With r2SCAN meta-GGA, we obtain for monoclinic molybdenum manganese aluminum carbide Mo2Mn4Al3C3 in C2/c, monoclinic an EFG Vzz (Mo) of 5.40 ×10²¹ V/m², a Mo-site field-gradient asymmetry parameter of 0.13, an unsigned quadrupole coupling constant (QCC) of Mo of 2.87 MHz and a frequency of the uppermost Mo NQR line of 0.859 MHz.
With r2SCAN meta-GGA, we obtain for hexagonal K2CeSi3O9 in P6_3/m, hexagonal an EFG Vzz (K) of 2.67 ×10²¹ V/m², a K-site field-gradient asymmetry parameter of 0.00, an unsigned quadrupole coupling constant (QCC) of K of 3.89 MHz, a frequency of the uppermost K NQR line of 1.95 MHz, an EFG Vzz (Ce) of 0.042 ×10²¹ V/m² and a Ce-site field-gradient asymmetry parameter of 0.00.
Calculations on Ti4InSiN2 in P-6m2 with r2SCAN meta-GGA yield an EFG Vzz (N) of 0.04 ×10²¹ V/m².
Calculations on triclinic sodium cobalt oxide Na3CoO3 in P-1, triclinic with r2SCAN+U yield an EFG Vzz (Co) of -8.21 ×10²¹ V/m², a Co-site field-gradient asymmetry parameter of 0.98, an unsigned quadrupole coupling constant (QCC) of Co of 83.3 MHz and a frequency of the uppermost Co NQR line of 16.0 MHz.
With r2SCAN meta-GGA, we obtain for monoclinic Na2Bi(AsO4)(CO3) in P2_1/m, monoclinic an EFG Vzz (Na) of -0.62 ×10²¹ V/m², a Na-site field-gradient asymmetry parameter of 0.77, an unsigned quadrupole coupling constant (QCC) of Na of 1.56 MHz, a frequency of the uppermost Na NQR line of 0.851 MHz, an EFG Vzz (Bi) of -21.8 ×10²¹ V/m² and a Bi-site field-gradient asymmetry parameter of 0.10.
With r2SCAN+rVV10, we obtain for Rb3Sb2I6Cl3 in P-3m1 an EFG Vzz (Sb) of -4.74 ×10²¹ V/m², a Sb-site field-gradient asymmetry parameter of 0.00, an unsigned quadrupole coupling constant (QCC) of Sb of 62.3 MHz, a frequency of the uppermost Sb NQR line of 18.7 MHz, an EFG Vzz (I) of 51.3 ×10²¹ V/m² and an I-site field-gradient asymmetry parameter of 0.02.
With r2SCAN meta-GGA, we obtain for monoclinic hafnium zirconium indium nitride Hf4Zr2In3N3 in C2/c, monoclinic an EFG Vzz (Zr) of 3.68 ×10²¹ V/m², a Zr-site field-gradient asymmetry parameter of 0.25, an unsigned quadrupole coupling constant (QCC) of Zr of 15.6 MHz and a frequency of the uppermost Zr NQR line of 4.64 MHz.
Calculations on monoclinic intermetallic Ca2SnBi6 in C2/m, monoclinic with r2SCAN+rVV10 yield an EFG Vzz (Ca) of -0.48 ×10²¹ V/m², a Ca-site field-gradient asymmetry parameter of 0.61, an unsigned quadrupole coupling constant (QCC) of Ca of 0.473 MHz, a frequency of the uppermost Ca NQR line of 0.097 MHz, an EFG Vzz (Sn) of 16.9 ×10²¹ V/m² and a Sn-site field-gradient asymmetry parameter of 0.94.
With r2SCAN meta-GGA, we obtain for tetragonal SrRhPF in P4/nmm, tetragonal an EFG Vzz (Sr) of -1.10 ×10²¹ V/m², a Sr-site field-gradient asymmetry parameter of 0.00, an unsigned quadrupole coupling constant (QCC) of Sr of 8.11 MHz, a frequency of the uppermost Sr NQR line of 1.35 MHz, an EFG Vzz (Rh) of 1.19 ×10²¹ V/m² and a Rh-site field-gradient asymmetry parameter of 0.00.
With r2SCAN meta-GGA, we obtain for trigonal lithium neptunium copper phosphide LiNpCu2P2 in P-3m1, trigonal an EFG Vzz (Li) of 0.00 ×10²¹ V/m², an EFG Vzz (Cu) of 3.01 ×10²¹ V/m², a Cu-site field-gradient asymmetry parameter of 0.00, an unsigned quadrupole coupling constant (QCC) of Cu of 16.0 MHz, a frequency of the uppermost Cu NQR line of 8.01 MHz and an EFG Vzz (P) of 0.18 ×10²¹ V/m².
With r2SCAN meta-GGA, we obtain for Nb3SeS3 in P63/m an EFG Vzz (S) of 1.60 ×10²¹ V/m², a S-site field-gradient asymmetry parameter of 0.45, an unsigned quadrupole coupling constant (QCC) of S of 2.69 MHz and a frequency of the uppermost S NQR line of 1.39 MHz.
With r2SCAN meta-GGA, we obtain for triclinic PbBiO(PO4) in P-1, triclinic an EFG Vzz (P) of -0.71 ×10²¹ V/m² and a P-site field-gradient asymmetry parameter of 0.59.
With r2SCAN+rVV10, we obtain for tetragonal Ca4PbPo5 in I4/mmm, tetragonal an EFG Vzz (Pb) of 10.5 ×10²¹ V/m² and a Pb-site field-gradient asymmetry parameter of 0.00.
Calculations on hexagonal thorium nickel hydride ThNi2H2 in P6/mmm, hexagonal with r2SCAN meta-GGA yield an EFG Vzz (Th) of 41.5 ×10²¹ V/m², a Th-site field-gradient asymmetry parameter of 0.00, an unsigned quadrupole coupling constant (QCC) of Th of 3125 MHz, a frequency of the uppermost Th NQR line of 937 MHz, an EFG Vzz (Ni) of 3.36 ×10²¹ V/m² and a Ni-site field-gradient asymmetry parameter of 0.00.
With r2SCAN meta-GGA, we obtain for cubic Al6Am4O12Te in I-43m, cubic an EFG Vzz (Al) of 0.93 ×10²¹ V/m², an Al-site field-gradient asymmetry parameter of 0.00, an unsigned quadrupole coupling constant (QCC) of Al of 3.31 MHz, a frequency of the uppermost Al NQR line of 0.992 MHz, an EFG Vzz (O) of 2.38 ×10²¹ V/m² and an O-site field-gradient asymmetry parameter of 0.25.
Calculations on tetragonal bismuth copper oxyselenide in P4/nmm, tetragonal with r2SCAN meta-GGA yield an EFG Vzz (Se) of 2.77 ×10²¹ V/m² and a Se-site field-gradient asymmetry parameter of 0.00.
With r2SCAN+U, we obtain for cubic radium niobium molybdenum oxide Ra2NbMoO6 in Fm-3m, cubic an EFG Vzz (Ra) of -0.014 ×10²¹ V/m², a Ra-site field-gradient asymmetry parameter of 0.00, an EFG Vzz (Nb) of -0.101 ×10²¹ V/m², a Nb-site field-gradient asymmetry parameter of 0.00, an unsigned quadrupole coupling constant (QCC) of Nb of 0.783 MHz and a frequency of the uppermost Nb NQR line of 0.130 MHz.
With r2SCAN meta-GGA, we obtain for LuIn(BO3)2 in R-3 an EFG Vzz (O) of -6.75 ×10²¹ V/m², an O-site field-gradient asymmetry parameter of 0.73, an unsigned quadrupole coupling constant (QCC) of O of 4.18 MHz and a frequency of the uppermost O NQR line of 1.16 MHz.
With r2SCAN meta-GGA, we obtain for Sr2NiPt3Sn4 in P-4m2 an EFG Vzz (Sr) of 1.67 ×10²¹ V/m², a Sr-site field-gradient asymmetry parameter of 0.33, an unsigned quadrupole coupling constant (QCC) of Sr of 12.3 MHz and a frequency of the uppermost Sr NQR line of 2.03 MHz.
With r2SCAN meta-GGA, we obtain for rhombohedral intermetallic CaRhPd2Ga4 in R-3m, rhombohedral an EFG Vzz (Ca) of 0.68 ×10²¹ V/m², a Ca-site field-gradient asymmetry parameter of 0.00, an unsigned quadrupole coupling constant (QCC) of Ca of 0.670 MHz, a frequency of the uppermost Ca NQR line of 0.144 MHz, an EFG Vzz (Pd) of -1.12 ×10²¹ V/m² and a Pd-site field-gradient asymmetry parameter of 0.00.
With r2SCAN+rVV10, we obtain for RbAgTe in Pmma an EFG Vzz (Te) of -26.7 ×10²¹ V/m² and a Te-site field-gradient asymmetry parameter of 0.88.
Calculations on hexagonal intermetallic ScAgAl in P-62m, hexagonal with r2SCAN meta-GGA yield an EFG Vzz (Sc) of 0.86 ×10²¹ V/m², a Sc-site field-gradient asymmetry parameter of 0.39, an unsigned quadrupole coupling constant (QCC) of Sc of 4.57 MHz, a frequency of the uppermost Sc NQR line of 0.963 MHz, an EFG Vzz (Al) of 1.31 ×10²¹ V/m² and an Al-site field-gradient asymmetry parameter of 0.92.
Calculations on tetragonal lanthanum yttrium ruthenium silicide LaYRu2Si2 in P4mm, tetragonal with r2SCAN meta-GGA yield an EFG Vzz (La) of -8.19 ×10²¹ V/m², a La-site field-gradient asymmetry parameter of 0.00, an unsigned quadrupole coupling constant (QCC) of La of 40.8 MHz, a frequency of the uppermost La NQR line of 8.74 MHz, an EFG Vzz (Y) of -0.08 ×10²¹ V/m² and an Y-site field-gradient asymmetry parameter of 0.00.
Calculations on monoclinic Na2Mn2Fe(PO4)3 in C2, monoclinic with r2SCAN+U yield an EFG Vzz (Fe) of -4.12 ×10²¹ V/m² and a Fe-site field-gradient asymmetry parameter of 0.13.
Calculations on orthorhombic SrSnTeSe in Pmm2, orthorhombic with r2SCAN+rVV10 yield an EFG Vzz (Sr) of -1.15 ×10²¹ V/m², a Sr-site field-gradient asymmetry parameter of 0.48, an unsigned quadrupole coupling constant (QCC) of Sr of 8.48 MHz, a frequency of the uppermost Sr NQR line of 1.39 MHz, an EFG Vzz (Sn) of -1.87 ×10²¹ V/m² and a Sn-site field-gradient asymmetry parameter of 0.85.
With r2SCAN meta-GGA, we obtain for tetragonal yttrium zirconium gallium nitride Y2ZrGaN in P4/mmm, tetragonal an EFG Vzz (Y) of -13.7 ×10²¹ V/m², an Y-site field-gradient asymmetry parameter of 0.30, an EFG Vzz (Zr) of -24.5 ×10²¹ V/m², a Zr-site field-gradient asymmetry parameter of 0.00, an unsigned quadrupole coupling constant (QCC) of Zr of 104 MHz and a frequency of the uppermost Zr NQR line of 31.3 MHz.
With r2SCAN meta-GGA, we obtain for ZrTi2Ni6 in P-1 an EFG Vzz (Zr) of -4.63 ×10²¹ V/m², a Zr-site field-gradient asymmetry parameter of 0.42, an unsigned quadrupole coupling constant (QCC) of Zr of 19.7 MHz, a frequency of the uppermost Zr NQR line of 5.72 MHz, an EFG Vzz (Ti) of 1.33 ×10²¹ V/m² and a Ti-site field-gradient asymmetry parameter of 0.94.
Calculations on cubic calcium copper cobalt oxide CaCu3Co4O12 in Im-3, cubic with r2SCAN+U yield an EFG Vzz (Ca) of 0.21 ×10²¹ V/m², a Ca-site field-gradient asymmetry parameter of 0.15, an unsigned quadrupole coupling constant (QCC) of Ca of 0.209 MHz, a frequency of the uppermost Ca NQR line of 0.045 MHz, an EFG Vzz (Cu) of -13.4 ×10²¹ V/m² and a Cu-site field-gradient asymmetry parameter of 0.14.
Calculations on tetragonal intermetallic LaPt2Al2 in P4/nmm, tetragonal with r2SCAN meta-GGA yield an EFG Vzz (La) of 6.30 ×10²¹ V/m², a La-site field-gradient asymmetry parameter of 0.00, an unsigned quadrupole coupling constant (QCC) of La of 31.4 MHz and a frequency of the uppermost La NQR line of 6.73 MHz.
With r2SCAN+rVV10, we obtain for monoclinic K2AuAsS4 in P2_1/m, monoclinic an EFG Vzz (As) of -5.02 ×10²¹ V/m², an As-site field-gradient asymmetry parameter of 0.76, an unsigned quadrupole coupling constant (QCC) of As of 37.8 MHz and a frequency of the uppermost As NQR line of 20.7 MHz.
Calculations on trigonal cesium calcium mercury bromide Cs3CaHg2Br9 in P-3m1, trigonal with r2SCAN+rVV10 yield an EFG Vzz (Ca) of 0.09 ×10²¹ V/m², a Ca-site field-gradient asymmetry parameter of 0.00, an unsigned quadrupole coupling constant (QCC) of Ca of 0.089 MHz and a frequency of the uppermost Ca NQR line of 0.019 MHz.
Calculations on hexagonal tungsten molybdenum selenide WMo2Se6 in P-6m2, hexagonal with r2SCAN+rVV10 yield an EFG Vzz (W) of -17.5 ×10²¹ V/m², a W-site field-gradient asymmetry parameter of 0.00, an EFG Vzz (Mo) of -7.04 ×10²¹ V/m², a Mo-site field-gradient asymmetry parameter of 0.00, an unsigned quadrupole coupling constant (QCC) of Mo of 3.74 MHz and a frequency of the uppermost Mo NQR line of 1.12 MHz.